Sn₆InBiTe₈ (space group R3m), interstitial hydrogen atom (Hᵢ); r²SCAN; relaxation volume of one H interstitial 21.3 Å³; ΔM_tot of the cell on adding one H atom 0.00 Bohr magnetons
Ga₃LaCaO₇ (space group Cmm2); r²SCAN; cell volume per atom 14 Å³ per atom
MoHoO₄Cl (space group C2/m); r²SCAN; cell volume per atom 17 Å³ per atom
Zr₄YK₆Se₁₀ (space group R3m); r2SCAN+rVV10 (remark: the magnetic order is undecided); magnetic moment per atom 0.0 μB/atom
(110)-oriented Zn₄NiBa₄Cs₂Si₂₉ surface (space group I-4), spin-restricted; r²SCAN; surface energy per unit area 0.9 J/m²
Mo₆PuS₈ (space group R-3); r²SCAN; enthalpy of formation -1.1 eV/atom
ReRbO₃S (space group P2₁/c); r²SCAN; mass per unit volume 4.45 g/cm^3; decomposition energy (negative if stable) 71 meV per atom; E_coh per atom 4.94 eV/atom
HfCu₂SrO₄ (space group P2/c); r²SCAN; enthalpy of formation -2.4 eV/atom
MoLa₂O₆ (space group I4₁/acd); r2SCAN+U; static dielectric constant κ 15
ordered Mg₀.₉₃₇₅Cd₀.₀₆₂₅O (space group P4/mmm); HSE06; cell volume per atom 10 Å³ per atom
Ga₂₈Fe₃ZnN₃₂ (space group P3m1); GGA-PBEsol; bulk modulus K 185 GPa
Rb3Ni2Se4 (space group C2); r²SCAN (remark: the magnetic order is undecided); magnetic moment per atom 0.1 μB/atom